| Crystal | Symmetry | System | Method | Result |
|---|---|---|---|---|
| Y3Sc4Te | Cmmm | - | TM | density of states within about 0.2 eV of the Fermi level 1.560 states/eV per atom |
| TlAuRb2F6 | Fm-3m | lattice fixed to that of Rb2AgTlF6 | PBEsol | density of states within about 0.2 eV of the Fermi level 0.270 states/eV per atom |
| Mn4Sr2Si3Ge | Amm2 | at p = 8 GPa | PBEsol | density of states within about 0.2 eV of the Fermi level 0.629 states/eV per atom; spin polarisation near the Fermi level -27.96 %; largest spin moment on one atom 1.873 μB |
| Rh3Cr | Pm-3m | (001) biaxial strain, ε = -1% | LDA | density of states within about 0.2 eV of the Fermi level 0.881 states/eV per atom; mean Fermi velocity 4.972 10⁵ m/s; spin polarisation near the Fermi level 39.52 %; largest spin moment on one atom 1.319 μB; magnetocrystalline anisotropy (positive for an easy axis) 0.002 meV/atom; magnetocrystalline anisotropy per volume (positive for an easy axis) 0.030 MJ/m³ |